| crystal | case | theory | remark | change in the ferromagnetic slab's spin moment on coating [μB per molecule] |
|---|---|---|---|---|
| bare Ni(111) surface | ordered monolayer of the carboxylic acid C12H24O3 (R-COOH → RCOO* + ½ H2, R = 11-hydroxyundecyl), 4.81 molecules per nm², 1 per cell | optB88-vdW on rev-vdW-DF2 geometries | not checked against measurements; uncertain by about 0.2 μB | 0.2 |
| bare Co(0001) surface | ordered monolayer of the carboxylic acid C7H5F9O2 (R-COOH → RCOO* + ½ H2, R = 1H,1H,2H,2H-perfluorohexyl), 2.72 molecules per nm², 1 per cell | rev-vdW-DF2 | not checked against measurements; uncertain by about 0.2 μB | -0.1 |